Computed values

Formula  Symmetry  Theory  Result
C6H10Cl4CuN8  P21/c  r²SCAN+rVV10  nearest neighbours (C–H) 1.08 Å; nearest neighbours (N–N) 1.29 Å; nearest neighbours (C–N) 1.32 Å; nearest neighbours (C–Cl) 1.79 Å; nearest neighbours (Cu–N) 1.97 Å; nearest neighbours (Cu–Cl) 2.31 Å
C9H8N4  P42/n  r²SCAN+rVV10  nearest neighbours (C–H) 1.09 Å; nearest neighbours (C–N) 1.17 Å; nearest neighbours (C–C) 1.54 Å